Simulation summary

Task: estimate the PBEsol on HSE06+D3(BJ) geometries result for an O vacancy (charge +2; 3.2 Å into the amorphous HfO2 from the interface; nearest its centre are Hf at 2.1 Å, Hf at 2.2 Å and O at 2.2 Å) in a stack of amorphous HfO2 film on a monolayer of WS2 (remark: atoms' shifts narrowly missed their lab check; one small model of the interface).
Answer: initial-state Hf 4f binding-energy shift caused by the defect (one atom 2.1 Å from the defect's centre) 0.71 eV, initial-state Hf 4f binding-energy shift caused by the defect (one atom 2.2 Å from the defect's centre) 0.75 eV, initial-state O 1s binding-energy shift caused by the defect (one atom 2.2 Å from the defect's centre) 0.88 eV, initial-state O 1s binding-energy shift caused by the defect (one atom 2.4 Å from the defect's centre) 0.83 eV, initial-state O 1s binding-energy shift caused by the defect (one atom 2.5 Å from the defect's centre) 0.67 eV and initial-state Hf 4f binding-energy shift caused by the defect (one atom 2.6 Å from the defect's centre) 0.31 eV

Task: estimate the PBEsol on HSE06 geometries result for a Si dangling bond (backed by two Si and one O) (charge -1; 0.1 Å into the Si from the interface; nearest its centre are Si at 0.0 Å, O at 1.7 Å and Si at 2.4 Å) in a stack of Si(001)–HfO2 interface (remark: atoms' shifts narrowly missed their lab check; one small model of the interface).
Answer: initial-state Hf 4f binding-energy shift caused by the defect (one atom 4.0 Å from the defect's centre) -0.07 eV, initial-state Si 2p binding-energy shift caused by the defect (one atom 4.0 Å from the defect's centre) -0.28 eV, initial-state O 1s binding-energy shift caused by the defect (one atom 4.0 Å from the defect's centre) -0.18 eV and initial-state O 1s binding-energy shift caused by the defect (one atom 4.1 Å from the defect's centre) -0.14 eV